## wurtzite GaN in P6_3mc, no. 186, substitutional rhodium impurity at the gallium site, charge -1, spin 3/2, about C3v symmetry, nucleus: Ga with 4 N at 1.95 Å, 5.19 Å from the atom with the most spin
DD-PBE0 on HSE06 geometries results
remark: the isotropic part lacks core polarization
Fermi contact term for ⁶⁹Ga: 5.82 MHz
dipolar hyperfine coupling T(⁶⁹Ga) (A∥ = A_iso + 2T): 0.46 MHz

## wet-etch step in which aqueous HF2⁻ breaks the Ge-O bond of the GeO2 cluster model Ge(OH)3-OGe(OH)3, 6 added explicit waters, c(etchant) = 1 mol/L, along the associative path
PBE0-D3(BJ)/SMD//B3LYP-D4 results
remark: this method missed its lab check
relative Gibbs energy of the pre-reactive complex (25 °C, separated reactants as zero): -0.4 kJ mol⁻¹
Gibbs energy of activation Δ‡G for TS1 measured from the isolated reactants (formation of the Ge-F bond, 25 °C): 15.5 kJ mol⁻¹
relative free energy ΔG of the adduct IM1 at 25 °C (separated reactants taken as zero): 3.2 kJ mol⁻¹
ΔG‡(TS2, H transfer) measured from the separated reactants at 25 °C: 9.8 kJ mol⁻¹
Gibbs energy ΔG of the 2nd intermediate (addition complex) relative to the infinitely separated reactants at 25 °C: 11.6 kJ mol⁻¹
relative Gibbs energy of the post-reaction complex (25 °C, separated reactants as zero): -18.9 kJ mol⁻¹